According to hybrid DFT (HSE06), SrCdO₂ [P4/mmm, tetragonal] (remark: doubtful: it includes the strain energy of another functional's geometry) has a ΔH_f of -1.73 eV/atom.
According to DFT (PBEsol), Mg₂La₃Zn [Cmmm, orthorhombic] (remark: without LO-TO splitting) has a top zone-centre optical mode of 213 cm-1.
According to SOGGA, LiZrPdGa [F4̄3m, cubic] has a wavenumber of the lowest-lying optical phonon at the Brillouin zone centre (negative if imaginary) of 170.9 cm-1 and a birefringence Δn (n_e − n_o) of 0.000.
At the N12 level, Ag₂GeTe₃ [Cm, monoclinic] shows a DOS within ~0.4 eV of E_F of 0.292 states/eV per atom.
At the DFT (PBEsol) level, AgTeF₆ [Fm3̄m, cubic] (+0.8% (111) biaxial strain) shows a wavenumber of the lowest-lying optical phonon at the Brillouin zone centre (negative if imaginary) of 36.70 cm-1.
At the SevenNet-0 (machine-learned potential) level, Tl₂CdZnF₆ [P4/mmm, tetragonal] (-1.2% (001) biaxial strain) shows a mean atomic volume of 16.4 Å³ per atom.
At the LAK level, Mo2Ge [P-31m] (remark: doubtful: it includes the strain energy of another functional's geometry) shows a ΔH_f of 0.42 eV/atom.
At the DFT-LDA level, Ca₂Au [Cmce, orthorhombic] (-1% strain applied along the [100] axis) shows a calculated VBM–CBM gap of 0.00 eV.
According to DFT (PBEsol), CoSnF6 [R-3] has a net magnetization of 0.38 μB per atom.
According to DFT (r2SCAN), HgGeF₆ [R3̄, rhombohedral] has a mean atomic volume of 13.4 Å³ per atom.
At the optB88-vdW level, HfTiAl₂ [P4/mmm, tetragonal] (under +4.5% shear between [001] and [110]) shows a DOS within ~0.2 eV of E_F of 0.827 states/eV per atom, an avg. Fermi velocity v_F of 4.009 10⁵ m/s, a strain energy E_s of 11.16 meV per atom and a shear stress component of 4.527 GPa.
According to DFT (PBEsol), HfZrCSe [P6₃mc, hexagonal] has a DOS within ~0.2 eV of E_F of 0.182 states/eV per atom, a shear modulus (VRH average) of 118.3 GPa, a polycrystalline Young's modulus (Hill) of 287.8 GPa, an elastic stiffness c11 of 299.6 GPa, an elastic stiffness c12 of 86.85 GPa and an elastic stiffness c13 of 109.0 GPa.
According to DFT (PBEsol), Sc2Li [P21/m] has a DOS within ~0.4 eV of E_F of 1.343 states/eV per atom and a maximum zone-centre phonon frequency ω_max of the modelled cell of 333.4 cm-1.
According to DFT (r2SCAN), Cu₂GaBTe₄ [I4̄, tetragonal] (remark: doubtful) has an average electron effective mass of 0.40 m0.
At the hybrid DFT (HSE06) level, In₂Al₅As₆Sb [R3m, rhombohedral] (-0.75% (0001) biaxial strain) shows a calculated VBM–CBM gap of 0.37 eV.
According to GW (G0W0 from r2SCAN), Pb₂Zn₂SSe₃ [R3m, rhombohedral] has a calculated minimum direct band gap of 1.669 eV.
At the DFT (PBEsol) level, Co₂Fe₃ [C2/m, monoclinic] (+1.2% (001) biaxial strain) shows a DOS within ~0.2 eV of E_F of 0.804 states/eV per atom, an electron spin polarization in an energy window around E_F of -55.33 %, a largest atomic spin magnetic moment of 2.594 μB, a strain energy E_s of 4.292 meV per atom and an average in-plane stress (tensile positive) of 5.136 GPa.
According to hybrid DFT (HSE06), CaZr₂Ir₂ [I4/mmm, tetragonal] (+3% biaxial strain in (001), no Poisson relaxation) (remark: without LO-TO splitting) has a top zone-centre optical mode of 224 cm-1.
At the DFT (PBEsol) level, YAsTe [P4/nmm, tetragonal] (P = 1.5 GPa) shows a ΔV/V_0 of -1.956 %.
At the HSEsol level, AgYPd₂ [P4/mmm, tetragonal] shows a DOS within ~0.2 eV of E_F of 0.246 states/eV per atom and an avg. Fermi velocity v_F of 6.437 10⁵ m/s.
At the DFT (r2SCAN) level, IrPt₃ [Pm3̄m, cubic] shows a DOS within ~0.2 eV of E_F of 1.434 states/eV per atom, a ħω_p (directional average) of 8.253 eV and a bulk resistivity × MFP, directional mean of 4.171 10⁻¹⁶ Ω m².
At the hybrid DFT (HSE06) level, Ga₂NP [R3m, rhombohedral] (-1.5% (0001) biaxial strain) shows a calculated VBM–CBM gap of 0.00 eV.
According to r2SCAN+SOC, TiNb₂Al₉ [Fmmm, orthorhombic] (P = 2.5 GPa) has a DOS within ~0.4 eV of E_F of 0.262 states/eV per atom.
According to DFT (PBEsol), Al₄SnSiS₂ [I4̄, tetragonal] has a calculated minimum direct band gap of 1.151 eV.